Gold diffusing interstitially in monoclinic HfO2 (+3 charge state) was studied in r²SCAN (remark: this method missed its lab check), where its activation energy for 3D migration equals 3.82 eV.
Cl migration by the interstitial mechanism in BN (space group F-43m) (zinc-blende, charge +1) was studied in HSE, where its migration barrier for 3D diffusion equals 2.86 eV.